1. Fe4Pt (I4/m, No. 87), moments aligned in the same direction: DFT-PBEsol net spin moment 2.19 Bohr magnetons per atom
2. La2Co2SiGeP2 (P2_1/m, No. 11), spin-polarized, FM: DFT-PBEsol net spin moment 0.00 Bohr magnetons per atom
3. MnNi14Sn (P4/mmm, No. 123): r2SCAN+rVV10 net spin moment 0.76 Bohr magnetons per atom
4. NiGe3S4 (Pmmm), on the lattice of SnGe3S4: DFT (r2SCAN) net spin moment 0.24 Bohr magnetons per atom
5. Mn2TiS4 (Cm, No. 8), +1.6% biaxial (001) strain at constant perpendicular cell length: DFT (r2SCAN) net spin moment 1.43 Bohr magnetons per atom
6. C16H24Br4CuN2 (C2, No. 5): rVV10 net spin moment 0.02 Bohr magnetons per atom
7. Mn4C3O (R-3m, No. 166): hybrid DFT (HSE06) net spin moment 1.67 Bohr magnetons per atom
8. B2 NiMn (Pm-3m, No. 221), +1% biaxial (001) strain at constant perpendicular cell length: DFT (r2SCAN) net spin moment 2.43 Bohr magnetons per atom
9. CaAu3Ni2 (P6/mmm): DFT (r2SCAN) net spin moment 0.09 Bohr magnetons per atom
10. NbRuCoAl (Pmmm, No. 47): DFT (r2SCAN) net spin moment 0.26 Bohr magnetons per atom
11. NiGe3S2Te2 (R-3m, No. 166), constrained to the SnGe3S2Te2 lattice: DFT-PBEsol net spin moment 0.20 Bohr magnetons per atom
12. LaCuSb2O7Cl (P4/mmm): DFT-PBEsol net spin moment 0.09 Bohr magnetons per atom
13. VMn3Se6 (R-3, No. 148), +1.6% biaxial strain parallel to (0001): DFT (r2SCAN) net spin moment 1.40 Bohr magnetons per atom
14. Ta3TiMn8Ga4 (Pm-3m, No. 221), constrained to the Ta3TiMn8Al4 lattice: DFT (r2SCAN) (remark: doubtful: a control may not isolate what it is meant to, or may not be quite as described) net spin moment 1.10 Bohr magnetons per atom
15. fcc elemental iron, ε_[110] = -1.5%, uniaxial: DFT (r2SCAN) net spin moment 2.78 Bohr magnetons per atom; vs measured: Fe (fcc, Fm-3m): saturation moment per atom 2.5 μB (film, metastable fcc, epitaxial, high-spin, lattice constant 3.65 A)
16. RaMnTeO6 (P312), at 4 GPa: DFT-PBEsol net spin moment 0.33 Bohr magnetons per atom